We ran PBEsol on r2SCAN geometries on substitutional Pd on the Ru site in amorphous Ru70Ta30 (mean value over the sites sampled) (remark: not checked against measurements; a learned potential made the glass; sites were chosen for an easy hop of the host's atom) and found that its binding energy to a neighboring Ru vacancy (positive = attractive) is 0.16 eV and its migration energy for exchange with a neighbouring Ru vacancy is 0.24 eV.